Computed values

Cu3TaTeSe2S [Cm, no. 8] was studied in r2SCAN+rVV10, where its bulk modulus K equals 43 GPa.
Within r2SCAN+rVV10, Tl2BaTe2 [P-3m1, no. 164] is found to have a bulk modulus K of 21 GPa.
Dy2Ni2Cd3 [Cmmm] was studied in DFT (r2SCAN), where its bulk modulus K equals 71 GPa.
Sc6Sb5Te [C2/m] was studied in DFT (r2SCAN), where its bulk modulus K equals 70 GPa.
Within DFT (r2SCAN), Cr4ZnGaC2 [P-6m2, no. 187] is found to have a bulk modulus K of 135 GPa.
NaSr3NbO6 [R-3c] was studied in r2SCAN+rVV10, where its bulk modulus K equals 105 GPa.
Sn2SeS [P21/m] was studied in DFT (r2SCAN), where its bulk modulus K equals 24 GPa.
Within DFT (r2SCAN), FeGa [R-3m, no. 166] is found to have a bulk modulus K of 129 GPa.
Within r2SCAN+rVV10, zinc-blende GaP [F-43m] is found to have a bulk modulus K of 90 GPa. Experiment gives it a bulk modulus of 89 GPa (cubic).
Within DFT (r2SCAN), Y5Sn4 [Cmce, no. 64] is found to have a bulk modulus K of 64 GPa.
Within DFT (r2SCAN), Hf6PtAl2 [P-62m] is found to have a bulk modulus K of 130 GPa.
Within DFT (r2SCAN), YZr3N4 [R-3m] is found to have a bulk modulus K of 238 GPa.
Within r2SCAN+rVV10, BiPt2Te3 [P-3m1, no. 164] is found to have a bulk modulus K of 62 GPa.
BaMn2O4 [Pbcn] was studied in r2SCAN+U, where its bulk modulus K equals 90 GPa.
Gd3CuO6 [R-3, no. 148] was studied in r2SCAN+U, where its bulk modulus K equals 133 GPa.
Within DFT (r2SCAN), Ti5C4O [R-3m, no. 166] is found to have a bulk modulus K of 248 GPa.
La3Bi2Se [P-3m1, no. 164] was studied in DFT-PBEsol, where its bulk modulus K equals 60 GPa.
Within DFT (r2SCAN), In3CrO6 [Ia-3, no. 206] is found to have a bulk modulus K of 180 GPa.
Within r2SCAN+U, Ni2FeTi3(PO4)6 [R3] is found to have a bulk modulus K of 139 GPa.
Within DFT (r2SCAN), AcIn5 [P6/mmm, no. 191] is found to have a bulk modulus K of 51 GPa.
Within DFT (r2SCAN), TiVN [P31m] is found to have a bulk modulus K of 249 GPa.
Within DFT (r2SCAN), Ba7As3 [P63mc, no. 186] is found to have a bulk modulus K of 19 GPa.
Cd2MnTe3 [P3m1, no. 156] was studied in r2SCAN+rVV10, where its bulk modulus K equals 42 GPa.
Within DFT (r2SCAN), CaGd2O4 [Fd-3m, no. 227] is found to have a bulk modulus K of 114 GPa.